Q: What does BEEF-vdW give for KNaPH in P3m1, No. 156?
A: The directionally averaged hole effective mass (harmonic mean) is 1.083 m₀.

Task: estimate the vdW-DF-cx result for ordered Zr₀.₅Ti₀.₅AsSe in C2/m, No. 12 (remark: doubtful: it includes the strain energy of another functional's geometry).
Answer: ΔH_f -1.09 eV atom⁻¹

Q: What does PBEsol give for NaICl₂ in P6₃/mmc, No. 194?
A: The effective mass of electrons is 0.56 m₀.

Q: What does vdW-DF-cx give for NaSbV₄O₁₂ in P1̄, No. 2 (remark: doubtful: it includes the strain energy of another functional's geometry)?
A: The ΔH_f is -2.33 eV atom⁻¹.

Task: estimate the PBEsol result for Mn₅B₃ in I4/mcm, No. 140.
Answer: bulk modulus B 284 GPa

Task: estimate the PET-OMat-S (machine-learned potential) result for Pt₅Ni₄ in C2/m, No. 12 (remark: without LO-TO splitting).
Answer: ω_max(Γ) 209 cm-1

Q: What does r2SCAN give for ordered Al₀.₅Ga₀.₅N in P3m1, No. 156?
A: The mean atomic volume is 10.9 Å3/atom.

Task: estimate the optB88-vdW result for Zr₃MoRu₂Si₃ in Amm2, No. 38 (under uniaxial strain of -0.5% in the [001] direction) (remark: doubtful: the average over energy may be far from the value at the Fermi level itself, and can even change the other way).
Answer: density of states within about 0.2 eV of the Fermi energy 0.361 states/eV per atom